Computed values

low-density non-crystalline InGaZnO4 (mass density 4.75 g/cm³), Ga atom (neighbours O at 1.82, 1.82 and 1.91 Å; H at 1.58 Å; nearest metal Zn at 2.96 Å; 1.58 Å from the defect) at an O vacancy holding one H (charge +1; as H on metal; the missing O was bonded to 1 In, 2 Ga and 1 Zn; nearest metals Ga at 1.9 Å, Ga at 2.2 Å, In at 2.3 Å, Zn at 2.5 Å and Ga at 3.0 Å) / LAK on r²SCAN geometries (remark: such values missed their lab check; a learned potential made the glass) / quadrupole coupling C_Q of ⁷¹Ga 17.1 MHz / field-gradient asymmetry η 0.56